Q: What does SCAN+rVV10 give for InSbSe (Pm)?
A: The mean atomic volume is 33 Å³ per atom.

Task: estimate the HSE06 result for Ta₅V (Cmmm) (+0.75% isotropic strain within the (010) plane).
Answer: mean atomic volume 17 Å³ per atom

Q: What does PBEsol give for TiSi3C4 (Amm2)?
A: The mean atomic volume is 11 Å³ per atom.

Task: estimate the HSE06 result for Zr₂NiAl (Pmm2).
Answer: mean atomic volume 18 Å³ per atom

Q: What does r²SCAN give for Ba₂SrCaS₄ (Cmmm)?
A: The mean atomic volume is 30 Å³ per atom.

Q: What does PET-OMAD-S (machine-learned potential) give for W2Mo4RuCu (Pmmm)?
A: The mean atomic volume is 15 Å³ per atom.

Task: estimate the PBEsol result for Pb2Si3C3 (Pm).
Answer: mean atomic volume 16 Å³ per atom

Q: What does r²SCAN give for BaRh₂Sn (R3̄m) (uniaxial [0001] strain of +0.75%)?
A: The mean atomic volume is 25 Å³ per atom.